First-principles data

formula & space group & system & theory & remark & ionization potential (IP) [eV] & experimental value \\
\hline
YScInN3 & - & (010) film, about 7 Å thick (on the ordered crystal's own axes), with La for the outermost Y & GGA-PBE & - & 3.33 & - \\
SnPtS$_2$SeTe & Pm & two-dimensional crystal, 1L & PBE+D3(BJ) & doubtful & 4.49 & - \\
monoclinic GaTe & C2/m & sheet, 1 layer & PBE+D3 & doubtful: the k-mesh, or the interpolation on it, may be too coarse & 4.91 & GaTe (C2/m): ionisation energy = 4.95 eV \\
PbSnO$_3$ (lead metastannate) & Cmcm & (110) facet, 12.4-Å-thick slab & r²SCAN & - & 5.61 & - \\